[transition-state theory on optB88-vdW//r²SCAN+rVV10] bare Cu(111) slab, reaction Ru(tmm)(CO)3 → Ru(tmm)(CO)2* + CO* (Ru(tmm)(CO)3 = tricarbonyl(trimethylenemethane)ruthenium) at a full inhibitor layer of methanesulfonic acid (bound by MeSO3H → CH3SO3* + ½ H2; 5.4 per nm²), less one molecule per cell,, 1.48 nm² supercell, gas pressure 10 Pa (remark: not checked against measurements; from a constrained structure, not a true saddle; the inhibitors move aside, over an unknown barrier; the reference layer relaxed to a lower form; with estimated vibrations): log k (base 10, k in s⁻¹) for the surface reaction from the adsorbed state at 250 °C = -8.7
[transition-state theory on rev-vdW-DF2//r²SCAN+rVV10] amorphous SiO2 surface bearing 4.1 OH groups per nm², tetrakis(dimethylamido)hafnium adsorbed on a full inhibitor layer of octylphosphonic acid (bound by OctPO3H2 + OH* → PC8H18O3* + H2O; 4.1 per nm²), less one molecule per cell,, 1.45 nm² supercell, gas pressure 10 Pa (remark: not checked against measurements; one patch of a glass that a learned potential made; the reference layer relaxed to a lower form; the slab has a lower form; with estimated vibrations): log₁₀ of the equilibrium fractional surface coverage of the undissociated molecule at 250 °C, reactions excluded = -9.2
[transition-state theory on rev-vdW-DF2//r²SCAN+rVV10] amorphous HfO2 with 6.7 OH per nm², reaction O-H* + LaCp3 → O-La(C5H5)2* + CpH (LaCp3 = tris(cyclopentadienyl)lanthanum) at a full inhibitor layer of aniline (bound by aniline + OH* → C6H6N* + H2O; 4.2 per nm²), less one molecule per cell,, 1.19 nm² cell, gas at 10 Pa (remark: not checked against measurements; a surface atom is drawn up, over an unknown barrier; an unconfirmed saddle; one patch of a glass that a learned potential made; with estimated vibrations): log k (base 10, k in s⁻¹) for the surface reaction from the adsorbed state at 250 °C = -4.8
[transition-state theory on r²SCAN+rVV10] Mo(110)-(2×1)-O (0.5 ML, threefold hollow sites), reaction C4H9S* → C4H8 + S* + H* at a full inhibitor layer of butanethiol (bound by BuSH → C4H9S* + ½ H2; 5.0 per nm²), 1.82 nm² supercell (remark: this method missed its lab check on layers' densities and losses; with estimated vibrations): forward Arrhenius activation energy at 250 °C = 1.37 eV, log10 of the forward pre-exponential factor (in s⁻¹) at 250 °C = 13.1, base-10 logarithm of the forward rate constant in s⁻¹ at 250 °C = -0.1, log10 kr (reverse reaction, kr in s⁻¹) at 250 °C = 2.3, kB T² d ln k_des/dT for the gaseous product at 250 °C = 0.71 eV, base-10 logarithm of the Arrhenius A factor for release of the gaseous product from the surface, in s⁻¹, at 250 °C = 17.6
[transition-state theory on optB88-vdW//r²SCAN+rVV10] hydroxylated wurtzite ZnO(0001), with 5.6 bridging OH per nm², reaction Ru(EtCp)2 → Ru(EtCp)* + EtCp* (Ru(EtCp)2 = bis(ethylcyclopentadienyl)ruthenium) at a full inhibitor layer of (dimethylamino)trimethylsilane (bound by SiMe3(NMe2) + H* → SiC3H9* + C2H7N; 2.8 per nm²), 1.44 nm² cell, gas at 10 Pa (remark: not checked against measurements; from a constrained structure, not a true saddle; other bonds change too; the final products' energy is unknown; the polar slab has an unscreened field; with estimated vibrations): log10(net TOF / s⁻¹) at 150 °C, without competing reactions = -63.0, log10(net TOF / s⁻¹) at 250 °C, without competing reactions = -51.1, log10(net TOF / s⁻¹) at 350 °C, without competing reactions = -43.0
[RPBE//r²SCAN+rVV10] bare Ru(0001) slab, bis(1-dimethylamino-2-propoxo)copper adsorbed, 1.57 nm² supercell (remark: not checked against measurements; the adsorbed molecule has a nearly broken bond): E_ads of the molecule (negative = bound) = -0.96 eV
[transition-state theory on HSE06-D3(BJ)//r²SCAN+rVV10] hydroxylated hexagonal La2O3(0001), with 10.0 OH per nm², reaction C6H6N* + H* → aniline at a full inhibitor layer of aniline (bound by aniline + OH* → C6H6N* + H2O; 3.3 per nm²), 1.20 nm² cell (remark: r2SCAN+rVV10 missed its lab check on layers' densities and losses; other bonds change too; the slab has a lower form; the surface has many forms, and lower ones may exist): kB T² d ln k_des/dT for the gaseous product at 250 °C = 1.01 eV, log10 of the desorption rate constant of the gaseous product in s⁻¹ at 250 °C = 8.2
[transition-state theory on optB88-vdW//r²SCAN+rVV10 (no better than guessing on published processes)] clean copper (111) versus OH-terminated amorphous SiO2 (4.1 OH/nm²), initial uptake of tetraisopropoxohafnium with no inhibitor, precursor pressure at the surface 10 Pa (remark: r2SCAN+rVV10 missed its lab check on sticking probabilities; first steps on ideal surfaces, not a film's selectivity; one patch of a glass that a learned potential made; the slab has a lower form; this approach missed its lab check on selectivity; uptake on Cu(111) may be too high): log10 of the uptake rate ratio of Cu(111) to SiO2 at 250 °C = -0.1, log10 of the uptake rate ratio of Cu(111) to SiO2 at 350 °C = -0.8
[r²SCAN+rVV10] bare Rh(111) slab, reaction Ru(EtCp)2 → C14H17Ru* + H* (by C-H scission; Ru(EtCp)2 = bis(ethylcyclopentadienyl)ruthenium) at a full inhibitor layer of (dimethylamino)trimethylsilane (bound by SiMe3(NMe2) → SiC5H14N* + ½ H2; 2.0 per nm²), less one molecule per cell,, 0.99 nm² supercell (remark: r2SCAN+rVV10's magnetism here may be an artefact): Bader partial charge on the reacting Rh atom in the transition-state structure = 0.06 e, Bader partial charge on the reacting C atom in the transition-state structure = -0.18 e, Bader partial charge on the reacting H atom in the transition-state structure = 0.03 e
[transition-state theory on r²SCAN+rVV10] hydroxylated (-111) surface of monoclinic ZrO2, with 4.5 bridging OH groups per nm², reaction O-H* + MoO2(acac)2 → O-MoO2(acac)* + Hacac (MoO2(acac)2 = bis(acetylacetonato)dioxomolybdenum), 1.33 nm² supercell, gas pressure 10 Pa (remark: this method missed its lab check on sticking probabilities; includes a rearrangement of the surface; with estimated vibrations): log10(net TOF / s⁻¹) at 150 °C, without competing reactions = 2.5, log10(net TOF / s⁻¹) at 250 °C, without competing reactions = 4.0, log10(net TOF / s⁻¹) at 350 °C, without competing reactions = 4.1, log10(net TOF / s⁻¹) at 450 °C, without competing reactions = 4.0
[transition-state theory on optB88-vdW//r²SCAN+rVV10] bare W(110) slab, reaction C2H5O* → C2H5* + O* at a full inhibitor layer of ethanol (bound by EtOH → C2H5O* + ½ H2; 6.7 per nm²), 1.48 nm² supercell (remark: r2SCAN+rVV10 missed its lab check on layers' densities and losses; a lower path may exist; the products may lie far above their lowest places; with estimated vibrations): log10 kr (reverse reaction, kr in s⁻¹) at 250 °C = -5.8
[r²SCAN+rVV10] Si(100)-(2×1), with one H on each dimer atom, carrying the product of Ru(chd)(CO)3 → Ru(chd)(CO)2* + CO, H2 adsorbed, 1.18 nm² supercell (remark: not checked against measurements): E_ads of the molecule (negative = bound) = -0.06 eV
[transition-state theory on HSE06-D3(BJ)//r²SCAN+rVV10] Ge(100) (2×1) reconstructed surface with every dimer atom capped by one H, aniline adsorbed, 1.28 nm² supercell, gas pressure 10 Pa (remark: not checked against measurements): log₁₀ of the equilibrium fractional surface coverage of the undissociated molecule at 250 °C, reactions excluded = -7.9
[transition-state theory on optB88-vdW//r²SCAN+rVV10] bare cubic TaN(100), distorted, reaction Ru(dmbd)(CO)3 → C9H9O3Ru* + H* (by C-H scission, with the H going to the surface's N; Ru(dmbd)(CO)3 = tricarbonyl(2,3-dimethylbutadiene)ruthenium), 1.54 nm² supercell, gas pressure 10 Pa (remark: r2SCAN+rVV10 missed its lab check on sticking probabilities; a structure isn't fully relaxed; includes a rearrangement of the surface; its electronic state is in doubt; the adsorbed molecule has a nearly broken bond; the ideal slab's distortion is peculiar to this cell; the product can fall back, so it assumes a further step that takes 1 s; with estimated vibrations): log10(net TOF / s⁻¹) at 150 °C, without competing reactions = -10.4, log10(net TOF / s⁻¹) at 250 °C, without competing reactions = -8.3, log10(net TOF / s⁻¹) at 350 °C, without competing reactions = -6.8, log10(net TOF / s⁻¹) at 450 °C, without competing reactions = -5.8
[transition-state theory on r²SCAN+rVV10 (no better than guessing on published processes)] amorphous MoO3 surface (4.1 OH nm⁻²) representing the native oxide on Mo relative to the amorphous SiO2 surface (4.1 OH nm⁻²), initial uptake of (1,3-cyclohexadiene)(p-cymene)ruthenium with no inhibitor, precursor pressure at the surface 10 Pa (remark: this method missed its lab check on sticking probabilities; first steps on ideal surfaces, not a film's selectivity; one patch of a glass that a learned potential made; the limits are for a further step that takes 1 s or no time; the slab has a lower form; this approach missed its lab check on selectivity; uptake on SiO2 may be too low; uptake on oxidised Mo is rough): lower bound on log₁₀(r_Mo,ox/r_SiO2) for oxidized Mo at 150 °C = 1.3, lower bound on log₁₀(r_Mo,ox/r_SiO2) for oxidized Mo at 250 °C = -2.4, lower bound on log₁₀(r_Mo,ox/r_SiO2) for oxidized Mo at 350 °C = -1.9, upper bound on log10(rox-Mo/r_SiO2) at 150 °C = 7.1, upper bound on log10(rox-Mo/r_SiO2) at 250 °C = 9.6, upper bound on log10(rox-Mo/r_SiO2) at 350 °C = 8.5
[transition-state theory on ωB97M-V//r²SCAN+rVV10] amorphous Si3N4 surface with 4.3 NH2 nm⁻² and 4.3 NH nm⁻², bis(acetylacetonato)dicarbonylruthenium adsorbed, 2.33 nm² supercell (remark: not checked against measurements; one patch of a glass that a learned potential made; the slab has a lower form): Arrhenius activation energy for molecular desorption (250 °C) = 1.08 eV, log10 of the molecular desorption rate constant in s⁻¹ at 150 °C = 6.7, log10 of the molecular desorption rate constant in s⁻¹ at 250 °C = 9.2, log10 of the molecular desorption rate constant in s⁻¹ at 350 °C = 10.8, log10 of the molecular desorption rate constant in s⁻¹ at 450 °C = 12.0